| Crystal | Space group | Case | Method | Remark | Result |
|---|---|---|---|---|---|
| ferroelectric orthorhombic HfO2 | - | pair made of an O vacancy and Sr on the Hf site (V_{O}–Sr_{Hf}), charge +1, spin 1/2, on the O site with 3 Hf at a mean 2.10 Å, about C1 symmetry, nucleus: Hf with 7 O at 2.07 to 2.23 Å, 2.07 Å from the atom with the most spin | DD-PBE0 on HSE06 geometries | this charge is never the stable one; the electron may be partly the host's own | net spin on the atom (in its Voronoi cell) -0.005 electrons |
| hexagonal La2O3 | - | Co on the La site (Co_{La}), charge -2, spin 1, about C1 symmetry, nucleus: La with 7 O at 2.36 to 2.74 Å and 1 Co at 3.08 Å, 3.08 Å from the atom with the most spin | HSE06 | - | net spin on the atom (in its Voronoi cell) -0.013 electrons; net p spin on the atom (in its PAW sphere) -0.001 electrons; net d spin on the atom (in its PAW sphere) -0.005 electrons; net f spin on the atom (in its PAW sphere) -0.002 electrons |
| 4H-SiC | P63mc | C on Si's site next to interstitial C, 4H polytype, charge +1, spin 1/2, on the quasi-cubic site of Si, about Cs symmetry, nucleus: Si with 4 C at 1.87 to 1.89 Å, 2.75 Å from the atom with the most spin, mean of 2 alike | HSE06 | - | net spin on the atom (in its Voronoi cell) 0.028 electrons; net s spin on the atom (in its PAW sphere) 0.006 electrons; net p spin on the atom (in its PAW sphere) 0.013 electrons; net d spin on the atom (in its PAW sphere) 0.003 electrons |
| diamond cubic Si | Fd-3m | Sb on Si's site next to Se on Si's site, charge 0, spin 1/2, about C3v symmetry, nucleus: Se with 3 Si at 2.42 Å, part of the defect, 2.42 Å from the atom with the most spin | DD-PBE0 on HSE06 geometries | probably depends on the cell's size | net spin on the atom (in its Voronoi cell) 0.030 electrons |
| zinc-blende GaP | F-43m | Si on Ga's site next to a vacancy of Ga, charge -1, spin 1/2, about C1 symmetry, nucleus: P with 3 Ga at 2.32 to 2.34 Å, 3.6 Å from the atom with the most spin | HSE06 | - | net spin on the atom (in its Voronoi cell) 0.065 electrons; net s spin on the atom (in its PAW sphere) 0.008 electrons; net p spin on the atom (in its PAW sphere) 0.034 electrons; net d spin on the atom (in its PAW sphere) 0.001 electrons |
| monoclinic ZrO2 | P21/c | Os on Zr's site, charge 0, spin 1, about C1 symmetry, nucleus: Zr with 7 O at 2.05 to 2.26 Å, 3.19 Å from the atom with the most spin | r2SCAN on HSE06 geometries | - | net spin on the atom (in its Voronoi cell) 0.003 electrons |
| alpha-quartz O2Si | #154 | pair made of Hf on the Si site and C on the Si site (Hf_{Si}–C_{Si}), charge +1, spin 1/2, about C1 symmetry, nucleus: Si with 4 O at 1.59 to 1.68 Å, 1.68 Å from the atom with the most spin | DD-PBE0 on HSE06 geometries | - | net spin on the atom (in its Voronoi cell) -0.006 electrons |
| zinc-blende Si0.5Ge0.5 | - | pair made of H at an interstitial site and Ga on the Si site (H_{i}–Ga_{Si}), an ordered alloy, charge -1, spin 1/2, about Cs symmetry, nucleus: Ge with 1 H at 1.72 Å, 2 Si at 2.36 Å and 1 Ga at 2.40 Å, 3.29 Å from the atom with the most spin | PBEsol on HSE06 geometries | this charge is never the stable one; probably depends on the cell's size | net spin on the atom (in its Voronoi cell) 0.084 electrons |